DFT results

| Crystal | Case | Method | Remark | c-axis optical effective mass of the pure host with the Fermi level rigidly shifted to give the same hole density [m0] | Optical mass m*$_{opt}$ normal to c (undoped host, rigid bands, same hole concentration) [m0] |
|---|---|---|---|---|---|
| Be-doped GaN (P63mc, 6.25% of Ga sites substituted, 2.7×10²¹ cm⁻³) | non-SOC calculation, ordered array of neutral impurities, host at its undoped r2SCAN lattice constants | LAK on r2SCAN geometries | the same calculation in HSE06 missed its lab check | 1.44 | 1.46 |